According to HSEsol, chalcopyrite zinc silicon phosphide has a volume of 18.6 Å³/atom.
At the DFT (PBEsol) level, tetragonal CsKRb2Mg4P4 (I4mm, no. 107) shows a volume of 26.4 Å³/atom.
At the DFT (PBEsol) level, Rb3KS2 (P-4m2) shows a volume of 36.5 Å³/atom.
At the MACE-MPA-0 (machine-learned potential) level, ZnZr3N (Pmmm) shows a volume of 17.7 Å³/atom.